Calculated properties

DFT-r2SCAN gives HfZr₂CrC₄ (P1) (P1-ordered) a formation energy from the elements of -0.67 eV/atom.
SevenNet-0+D3(BJ) (machine-learned potential) predicts that Ca₂Al₂SiGeO₈F₂ (C2) has a formation energy from the elements of -3.04 eV/atom.
OFR2 predicts that U₂RhTl₈ (P4/mmm) (remark: doubtful: it includes the strain energy of another functional's geometry) has a formation energy from the elements of 0.30 eV/atom.
DFT (LDA) gives Ti4MoCu3 (P4/mmm) (remark: doubtful: it includes the strain energy of another functional's geometry) a formation energy from the elements of -0.05 eV/atom.